Simulation summary

compound & space group & system & functional & remark & E_surf [J/m^2] \\
\hline
W2AlSi3 & P4mm & (101) surface & r2SCAN & - & 2.48 \\
(101) SrNd2Al2O7 surface & I4/mmm & - & r2SCAN+rVV10 & - & 1.76 \\
Ta4GaSi & I422 & (110) surface & r2SCAN & - & 3.07 \\
(011) lithium zinc germanate surface & Pc & - & r2SCAN & may be polar & 0.97 \\
(02-21) Ba2PrSbO6 surface & R-3 & - & r2SCAN & may be polar & 1.35 \\
(130) SrNiIn4 surface & Cmcm & NM calculation & PBEsol & - & 0.88 \\
(010) Ca7Tl2AlO2 surface & Cmmm & - & r2SCAN+rVV10 & - & 0.79 \\
(11-2) Sr2RuTaO6 surface & C2/m & - & r2SCAN & - & 1.46 \\
NdSiBO5 & P31 & (11-20) surface & r2SCAN & - & 0.96 \\
(11-20) ordered ZnTe0.2Se0.8 surface & P3m1 & - & r2SCAN+rVV10 & - & 0.43 \\
(01-13) Ti6C5 surface & P-3m1 & - & PBEsol & - & 2.12 \\
(211) In2SeS2 surface & I41md & - & r2SCAN+rVV10 & perhaps lowered by a distortion & 0.56 \\
(10-13) MnCuGa surface & P63/mmc & - & r2SCAN & - & 1.39 \\
(112) Mo5Ge3 surface & I4/mcm & - & PBEsol & - & 2.02 \\
(201) MnIr2 surface & Cm & - & r2SCAN & - & 2.46 \\
(10-1) Sb3Te2S2 surface & C2/m & - & r2SCAN+rVV10 & - & 0.14 \\
(100) NaErMo2O8 surface & I-4 & - & r2SCAN & - & 0.94 \\
Mg2GeO4 & Pnma & (201) surface & r2SCAN+U & - & 1.42 \\
(101) Sc5Tc surface & C2/m & - & r2SCAN & - & 1.16 \\
Pd5Te6 & C2/m & (021) surface & r2SCAN+rVV10 & - & 0.49 \\
NaTaO3 & R-3c & (10-14) surface & r2SCAN & - & 1.23 \\
(101) Mn3Sn2 surface & Pnma & - & r2SCAN & - & 1.00 \\
(110) ZrIn surface & P4/mmm & - & r2SCAN & - & 1.32 \\
Cu3Zn2Al & Cmmm & (151) surface & r2SCAN & - & 1.40 \\